We ran r2SCAN-D4/SMD//B3LYP-D4 on HCl attack on a WO2(OH)-OWO2OH cluster representing WO3 with W–O bond rupture in aqueous medium (3 further explicit waters, etchant at 1 mol/L, its parts already together, a path on which the metal first binds the new group) (remark: this method missed its lab check; the metal has fewer neighbors than in many solids, so may react far more easily than its film; the metal may hold too few waters; ωB97M-V's barriers on metals are below measured ones; forms with a further bridge, which can be much lower, were left out) and found that its ΔG‡ at 25 °C (maximum rise in G from the reactants or any prior minimum) is 46.8 kJ mol⁻¹ and its log10 k (Eyring, per bond, k in s⁻¹, 25 °C, 1 M preassociated etchant) is 4.6. We ran PBE0-D3(BJ)/SMD//B3LYP-D4 on HF2⁻ cleavage of the Si–H bond of SiH(NH2)2–H in water, a hydrogen-rich nitride or polysilazane cluster model (3 further explicit waters, etchant at 1 mol/L, an alternative to the lowest path found, associative path) (remark: this method missed its lab check) and found that its ΔG‡ at 25 °C (maximum rise in G from the reactants or any prior minimum) is 89.4 kJ mol⁻¹.